DFT results

periclase (magnesium oxide), F–vacancy complex (F_{O}–V_{Mg}), charge 0, spin 1/2, about C4v symmetry, nucleus: Mg with 6 O at 2.01 to 2.23 Å, 2.23 Å from the atom with the most spin by HSE (remark: HSE06, which gave the structure, may spread the hole too far; the isotropic part lacks core polarization) → principal ²⁵Mg hyperfine value (smallest in size) 3.89 MHz, principal ²⁵Mg hyperfine value (middle in size) 6.39 MHz, principal ²⁵Mg hyperfine value (largest in size) 6.39 MHz
4H-silicon carbide, Mg–Sc complex (Mg_{Si}–Sc_{Si}), 4H polytype, charge +1, spin 2, on the hexagonal site of Si and the quasi-cubic site of Si, about Cs symmetry, nucleus: Mg with 4 C at 2.09 to 2.15 Å, part of the defect, 5.08 Å from the atom with the most spin by HSE (remark: the ground state is unsure; the isotropic part lacks core polarization) → principal ²⁵Mg hyperfine value (smallest in size) 7.14 MHz, principal ²⁵Mg hyperfine value (middle in size) 7.51 MHz, principal ²⁵Mg hyperfine value (largest in size) 8.15 MHz